DFT results

Formula & Symmetry & Method & Electronic permittivity by r2SCAN \\
\hline
KSbTe$_2$ & R-3m, rhombohedral & DFT-r2SCAN & 11.75 \\